When triclinic C10H6N2O2 (P-1) is calculated with r2SCAN+rVV10, the elastic stiffness C11 is 17.2 GPa, the elastic stiffness C12 is 9.0 GPa, the elastic stiffness C13 is 10.6 GPa, the elastic stiffness C22 is 32.9 GPa, the elastic stiffness C23 is 12.6 GPa and the elastic stiffness C33 is 22.5 GPa.

We ran r2SCAN on tetragonal Ni3RuPt12 (P4/mmm) and found that its ⟨V_Bader⟩(Ni) is 9.9 Å3, its ⟨V_Bader⟩(Ru) is 13.0 Å3 and its ⟨V_Bader⟩(Pt) is 15.8 Å3.

When triclinic C16H10ClNO2 (P-1) is calculated with r2SCAN+rVV10, the E above hull is 273 meV per atom, the atomisation energy per atom is 5.39 eV per atom and the ρ_calc is 1.53 g/cm^3.

We ran r2SCAN on cubic Ti2MoAl (Fm-3m) and found that its average partial charge on titanium by Bader partitioning is 1.10 e, its average partial charge on molybdenum by Bader partitioning is -1.56 e and its average partial charge on aluminum by Bader partitioning is -0.63 e.

We ran r2SCAN on orthorhombic Zr2Cu5Zn5 (Pmmm) and found that its R(450 nm) is 45 %, its R(550 nm) is 54 %, its R(633 nm) is 64 % and its R(650 nm) is 65 %.

We ran r2SCAN on FeNb2Se4 (C2/m) and found that its average partial charge on iron by Bader partitioning is 0.95 e, its average partial charge on niobium by Bader partitioning is 1.34 e and its average partial charge on selenium by Bader partitioning is -0.91 e.

When tetragonal W2CoIr9 (P4/mmm) is calculated with r2SCAN, the ⟨V_Bader⟩(W) is 11.7 Å3, the ⟨V_Bader⟩(Co) is 9.7 Å3 and the ⟨V_Bader⟩(Ir) is 15.3 Å3.

We ran r2SCAN on Mn4GeSiC2 (P-6m2) and found that its imaginary part of the dielectric constant due to interband transitions at 0.5 eV is 13, its imaginary part of the dielectric constant due to interband transitions at 0.75 eV is 23, its imaginary part of the dielectric constant due to interband transitions at 1 eV is 36, its imaginary part of the dielectric constant due to interband transitions at 1.25 eV is 31, its imaginary part of the dielectric constant due to interband transitions at 1.5 eV is 33 and its imaginary part of the dielectric constant due to interband transitions at 2 eV is 30.

When LaZn2Ge2 (I4/mmm) is calculated with r2SCAN, the average volume per atom is 20 Å^3/atom.

When Y2Pt5Cu5 (Pmmm) is calculated with r2SCAN, the DOS at EF is 0.32 per eV per atom.

When tetragonal SrLaZn2 (P4/mmm) is calculated with r2SCAN, the magnitude of the La quadrupole coupling constant is 3.22 MHz, the highest-frequency La NQR line is 0.689 MHz, the principal component of the electric field gradient at the zinc site is 1.15 ×10²¹ V/m², the quadrupole asymmetry parameter for zinc is 0.71, the magnitude of the Zn quadrupole coupling constant is 3.41 MHz and the highest-frequency Zn NQR line is 0.945 MHz.

We ran HSE06 on tetragonal LiAg2PS4 (I-42m) and found that its theoretical Eg^dir is 2.92 eV and its theoretical energy gap including spin-orbit interaction is 2.77 eV.